molybdenum nickel silicide (MoNi2Si3) [R3m], point defect W(Mo), 1 in 4 / r²SCAN / average DOS within approximately ±0.4 eV of the Fermi level 0.394 states/eV per atom